Simulation summary

Calculations on a neutral vacancy on the Se sublattice (V_Se) in K₃WAsSe₃ (Pnma, No. 62) (Se-rich conditions) with DFT (r2SCAN) yield a formation enthalpy of 3.23 eV.
Calculations on a neutral vacancy on the Se sublattice (V_Se) in ThMo₆Se₆S₂ (R-3, No. 148) (Se-rich conditions) with r²SCAN+rVV10 yield a formation enthalpy of 3.80 eV.
With DFT (r2SCAN), we obtain for a neutral Cu vacancy in Li4Cu2AsP (Pmn21) (Cu-rich) a formation enthalpy of 1.00 eV.
With DFT (r2SCAN), we obtain for a neutral vacancy on the O sublattice (V_O) in Na₂BiNbO₆ (P2₁/c, No. 14) (O-rich conditions) a formation enthalpy of 1.28 eV.